rev-vdW-DF2 gives CH3CH(CH3)O* on Rh(111) (remark: this method missed its lab check) a formation energy w.r.t. CH4(g) + H2O(g) + H2(g) of 1.54 eV.